| formula | case | method | remark | result |
|---|---|---|---|---|
| aqueous cleavage of the Ge-Ge bond of Ge(GeH3)(OH)2-GeH3 (a cluster model of germanium) by water (helped by ethylenediamine) | associative pathway, 3 additional explicit waters, etchant concentration 1 mol/L | ωB97M-V/SMD//B3LYP-D4 | this method missed its lab check | ΔE_el(separated reactants → reactant complex) -51.4 kJ mol⁻¹; electronic energy change from the isolated reactants to the first TS (germanium–oxygen bond formation and hydrogen transfer) -12.7 kJ mol⁻¹; electronic energy of INT1 (adduct) relative to the isolated reactants -16.2 kJ mol⁻¹; TS2 electronic energy referenced to the free reactants (Ge-Ge bond-breaking step) 18.2 kJ mol⁻¹; electronic energy change from the isolated reactants to the second intermediate (bond cleaved, center bearing a new group) 0.9 kJ mol⁻¹; electronic energy of the hydrogen-transfer transition state (TS3) referenced to the infinitely separated reactants 36.1 kJ mol⁻¹ |
| neutral aqueous hydrolysis of SiF3–OSiF3 (a cluster mimicking SiO2) at the Si–O bond | microsolvated by 3 additional waters, in pure water, associative channel | ωB97M-V/SMD//B3LYP-D4 | this method missed its lab check | ΔE_el(separated reactants → reactant complex) -33.0 kJ mol⁻¹; relative electronic energy of TS1 (Si–O bond forming, separated reactants = 0) -33.1 kJ mol⁻¹; electronic energy of INT1 (adduct) relative to the isolated reactants -60.7 kJ mol⁻¹; electronic energy of the second transition state (hydrogen transfer) with respect to the isolated reactants -56.1 kJ mol⁻¹; electronic energy of the second intermediate (adduct) relative to the isolated reactants -66.8 kJ mol⁻¹; relative electronic energy of TS3 (Si–O scission with H transfer, separated reactants = 0) -30.5 kJ mol⁻¹ |
| the aqueous cleavage of the Si-O bond of Si(SiH3)3-OH (a cluster model of silicon) by H3PO4 | 3 further explicit waters, etchant at 1 mol/L, direct path with no adduct | ωB97M-V/SMD//B3LYP-D4 | this method missed its lab check | ΔE_el(separated reactants → reactant complex) -45.8 kJ mol⁻¹; electronic energy of the transition state relative to the separated reactants (Si-O forms, Si-O breaks and H transfer) 0.9 kJ/mol; electronic energy of the post-reaction complex with respect to the separated reactants -56.5 kJ mol⁻¹ |
| the aqueous cleavage of the Ga-Sb bond of Ga(OH)2(H2O)-SbH2 (a cluster model of GaSb) by HBr | 3 further explicit waters, etchant at 1 mol/L, its parts already together, direct path with no adduct | ωB97M-V/SMD//B3LYP-D4 | this method missed its lab check; includes the metal's uptake of water; the metal may hold too few waters | ΔE_el(separated reactants → reactant complex) -97.3 kJ mol⁻¹; electronic energy of the first transition state relative to the separated reactants (H transfer) 22.8 kJ/mol; electronic energy of the intermediate relative to the separated reactants (with the bond whole and no new group other than water on the metal) -28.1 kJ/mol; electronic energy of the second transition state relative to the separated reactants (Ga-Br forms and Ga-Sb breaks) -17.7 kJ/mol; electronic energy of the post-reaction complex with respect to the separated reactants -69.3 kJ mol⁻¹ |